Task: estimate the hybrid DFT (HSE06) result for technetium incorporated on the silicon sublattice in 4H-silicon carbide (P6₃mc) (k configuration on the Si sublattice, M(q = +1) = 2 μ_B, M(q = 0) = 1 μ_B) (remark: from an extrapolated curve; such barriers missed their lab check, and real ones can be far lower).
Answer: classical capture barrier from the configuration-coordinate curves (electron capture at charge +1) 1.88 eV

Task: estimate the DFT (r2SCAN) result for potassium in an interstitial position in quartz (silica) (P3₂21) (μ_tot(q = +1) = 0 μB, μ_tot(q = 0) = 1 μB) (remark: one charge is never the lowest (negative U); one vibration describes it poorly; from an extrapolated curve; such barriers missed their lab check, and real ones can be far lower).
Answer: classical capture barrier from the configuration-coordinate curves (electron capture at charge +1) 0.91 eV, Marcus capture barrier (electron capture at charge +1) 0.80 eV and Marcus capture barrier (hole capture at charge 0) 0.72 eV

Task: estimate the DFT (r2SCAN) result for sulfur incorporated on the oxygen sublattice in m-zirconia (at the O site with 3 Zr neighbors (average distance 2.09 Å), spin moment 1 μB in the +5 charge state and 0 μB in the +4 charge state, with the +4 charge state in a metastable structure) (remark: it has rearranged away from the named sites; one charge is never the lowest (negative U); an unsure charge correction; one charge would lose its carrier to a band; the host also self-traps holes; such barriers missed their lab check, and real ones can be far lower).
Answer: classical capture barrier from the configuration-coordinate curves (hole capture at charge +4) 0.29 eV

Task: estimate the HISS result for molybdenum in an interstitial position in silicon (μ_tot(q = +1) = 1 μB, μ_tot(q = 0) = 0 μB) (remark: from an extrapolated curve; such barriers missed their lab check, and real ones can be far lower).
Answer: classical capture barrier from the configuration-coordinate curves (hole capture at charge 0) 0.57 eV

Task: estimate the hybrid DFT (HSE06) result for a complex of zirconium incorporated on the hafnium sublattice and an oxygen vacancy defect in monoclinic hafnium oxide (O site with 3 Hf ligands, mean bond length 2.08 Å, net spin moment 0 μB when the charge is +2 and 1 μB when it is +1) (remark: such barriers missed their lab check, and real ones can be far lower).
Answer: classical capture barrier from the configuration-coordinate curves (electron capture at charge +2) 0.22 eV and Marcus capture barrier (electron capture at charge +2) 0.17 eV

Q: What does DD-r2SCAN give for Ga on N's site in wurtzite GaN (P63mc) (net spin 1 μB at charge +3 and 2 μB at charge +2, in a metastable form at charge +2) (remark: one charge is never the lowest (negative U); one vibration describes it poorly; from an extrapolated curve; such barriers missed their lab check, and real ones can be far lower)?
A: The classical capture barrier from the configuration-coordinate curves (electron capture at charge +3) is 0.54 eV.

Q: What does HISS give for a complex of hydrogen in an interstitial position and an oxygen interstitial in monoclinic IGZO (P2/m) (ordered cation arrangement, net magnetization 1 μB (q = 0), 0 μB (q = -1)) (remark: one charge is never the lowest (negative U); the carrier changes its orbital on the way; one vibration describes it poorly; from an extrapolated curve; such barriers missed their lab check, and real ones can be far lower)?
A: The classical capture barrier from the configuration-coordinate curves (hole capture at charge -1) is 0.07 eV.

Task: estimate the HISS result for chromium incorporated on the aluminum sublattice in alpha-alumina (μ_tot(q = 0) = 3 μB, μ_tot(q = -1) = 4 μB) (remark: the carrier changes its orbital on the way; from an extrapolated curve; such barriers missed their lab check, and real ones can be far lower).
Answer: classical capture barrier from the configuration-coordinate curves (electron capture at charge 0) 0.27 eV